* monoclinic HfO2 in P21/c, Ca on Hf's site next to interstitial H: HSE06 metastable charge-state transition level (0/-) referenced to the VBM 0.67 eV, metastable charge-state transition level (0/-) under the CBM 5.02 eV, metastable charge-state transition level (2-/3-) referenced to the VBM 3.39 eV, metastable charge-state transition level (2-/3-) under the CBM 2.30 eV